[transition-state theory on optB88-vdW//r2SCAN+rVV10] methylated a-SiO2 representing SiOCH, with surface densities of 2.8 nm⁻² for Si-CH3 and 1.4 nm⁻² for OH, reaction PH3 → PH2* + H* (with the H going to the surface's O, opening one of the surface's Si-O bonds), 1.45 nm² slab cell, gas phase at 10 Pa (remark: r2SCAN+rVV10 missed its lab check on sticking probabilities; a lower path may exist; one patch of a glass that a learned potential made; the product can fall back, so it assumes a further step that takes 1 s; the slab may have a lower form; with estimated vibrations): log10 of the site-normalised net rate (s⁻¹) at 150 °C, parallel reactions not considered = -29.4, log10 of the site-normalised net rate (s⁻¹) at 250 °C, parallel reactions not considered = -26.3, log10 of the site-normalised net rate (s⁻¹) at 350 °C, parallel reactions not considered = -24.1, log10 of the site-normalised net rate (s⁻¹) at 450 °C, parallel reactions not considered = -22.6
[transition-state theory on rev-vdW-DF2//r2SCAN+rVV10] a-Si3N4 slab terminated by NH2 (4.3 nm⁻²) and NH (4.3 nm⁻²), reaction [C2H2N3]* + Mo(CO)6 → [C2H2N3]Mo(CO)5* + CO at a full inhibitor layer of 1,2,4-triazole (bound by triazole + NH2* → C2H2N3* + NH3; 3.4 per nm²), less one molecule per cell,, 1.16 nm² slab cell, gas phase at 10 Pa (remark: not checked against measurements; its edge-sharing tetrahedra may be unusually reactive; one patch of a glass that a learned potential made; the slab has a lower form; with estimated vibrations): log10 of the site-normalised net rate (s⁻¹) at 150 °C, parallel reactions not considered = -9.3, log10 of the site-normalised net rate (s⁻¹) at 250 °C, parallel reactions not considered = -7.5, log10 of the site-normalised net rate (s⁻¹) at 350 °C, parallel reactions not considered = -6.2
[transition-state theory on rev-vdW-DF2//r2SCAN+rVV10] clean Ru(0001) surface, reaction CHO2* → H* + CO2 at a full inhibitor layer of HCOOH (bound by HCOOH → CHO2* + ½ H2; 7.6 per nm²), simulation cell cross-section 1.57 nm² (remark: r2SCAN+rVV10 missed its lab check on layers' densities and losses; a higher saddle may lie on the way): log10 of the site-normalised net rate (s⁻¹) at 150 °C, parallel reactions not considered = 3.7, log10 of the site-normalised net rate (s⁻¹) at 250 °C, parallel reactions not considered = 5.5, log10 of the site-normalised net rate (s⁻¹) at 350 °C, parallel reactions not considered = 6.8, log10 of the site-normalised net rate (s⁻¹) at 450 °C, parallel reactions not considered = 7.7
[transition-state theory on ωB97M-V//r2SCAN+rVV10] amorphous HfO2 with 6.7 OH per nm², reaction C2H5S* → C2H4 + S* + H* at a full inhibitor layer of ethanethiol (bound by EtSH + OH* → C2H5S* + H2O; 3.3 per nm²), 1.19 nm² cell (remark: r2SCAN+rVV10 missed its lab check on layers' densities and losses; one patch of a glass that a learned potential made; the reference surface relaxed to a lower form; with estimated vibrations): log10 of the site-normalised net rate (s⁻¹) at 150 °C, parallel reactions not considered = -14.6, log10 of the site-normalised net rate (s⁻¹) at 250 °C, parallel reactions not considered = -9.4, log10 of the site-normalised net rate (s⁻¹) at 350 °C, parallel reactions not considered = -5.9, log10 of the site-normalised net rate (s⁻¹) at 450 °C, parallel reactions not considered = -3.3
[transition-state theory on r2SCAN+rVV10] clean Cu(111) surface, reaction HCOOH → O2CH* + H* (by O-H scission), 0.88 nm² slab cell, gas phase at 10 Pa (remark: this method missed its lab check on sticking probabilities; assumes that the H is carried off): log10 of the site-normalised net rate (s⁻¹) at 150 °C, parallel reactions not considered = 2.7, log10 of the site-normalised net rate (s⁻¹) at 250 °C, parallel reactions not considered = 2.4, log10 of the site-normalised net rate (s⁻¹) at 350 °C, parallel reactions not considered = 2.2, log10 of the site-normalised net rate (s⁻¹) at 450 °C, parallel reactions not considered = 2.1
[transition-state theory on rev-vdW-DF2//r2SCAN+rVV10] clean W(110) surface, reaction Ru(tmm)(CO)3 → C7H5O3Ru* + H* (by C-H scission; Ru(tmm)(CO)3 = tricarbonyl(trimethylenemethane)ruthenium) at a full inhibitor layer of acetic acid (bound by AcOH → C2H3O2* + ½ H2; 7.4 per nm²), less one molecule per cell,, 1.48 nm² slab cell, gas phase at 10 Pa (remark: not checked against measurements; a lower path may exist; assumes that the H is carried off; with estimated vibrations): log10 of the site-normalised net rate (s⁻¹) at 150 °C, parallel reactions not considered = -35.8, log10 of the site-normalised net rate (s⁻¹) at 250 °C, parallel reactions not considered = -29.6, log10 of the site-normalised net rate (s⁻¹) at 350 °C, parallel reactions not considered = -25.4
[transition-state theory on optB88-vdW//r2SCAN+rVV10] amorphous Al2O3 with 7.2 OH per nm², reaction O-[C4H12NSi]* + Mo(NtBu)2(NMe2)2 → O-Mo(NtBu)2(NMe2)* + [C4H12NSi]NMe2 (Mo(NtBu)2(NMe2)2 = bis(tert-butylimido)bis(dimethylamido)molybdenum) at a full inhibitor layer of bis(dimethylamino)dimethylsilane (bound by SiMe2(NMe2)2 + H* → SiC4H12N* + C2H7N; 1.8 per nm²), less one molecule per cell,, 1.11 nm² cell, gas at 10 Pa (remark: not checked against measurements; an unconfirmed saddle; crowded by its periodic images; one patch of a glass that a learned potential made; other bonds change too; the slab has a lower form; with estimated vibrations): log10 of the site-normalised net rate (s⁻¹) at 150 °C, parallel reactions not considered = -12.2, log10 of the site-normalised net rate (s⁻¹) at 250 °C, parallel reactions not considered = -9.4, log10 of the site-normalised net rate (s⁻¹) at 350 °C, parallel reactions not considered = -9.1
[transition-state theory on rev-vdW-DF2//r2SCAN+rVV10] O-terminated TiN(111) with 1 ML O on the sites of the next N layer and H on 1/3 of the O atoms, reaction O-H* + HfI4 → O-HfI3* + HI, 0.93 nm² slab cell, gas phase at 10 Pa (remark: this method missed its lab check on sticking probabilities): log10 of the site-normalised net rate (s⁻¹) at 150 °C, parallel reactions not considered = 4.0, log10 of the site-normalised net rate (s⁻¹) at 250 °C, parallel reactions not considered = 3.6, log10 of the site-normalised net rate (s⁻¹) at 350 °C, parallel reactions not considered = 2.9, log10 of the site-normalised net rate (s⁻¹) at 450 °C, parallel reactions not considered = 2.3